{"formula": "Cl impurity in a Σ5(001) twist boundary of FCC Ir", "case": "on Ir sites, solute coverage 2.71 atoms/nm²", "xc": "r2SCAN + Landauer transport", "remark": "this method missed its lab check on pure metals' clean boundaries; may not be converged", "specific resistance added to the clean boundary's [fΩ m²]": 0.154, "specific resistance [fΩ m²]": 0.758, "mean electron reflection probability [%]": 60.6, "Landauer conductance per area [×10¹⁵ S/m²]": 0.7989}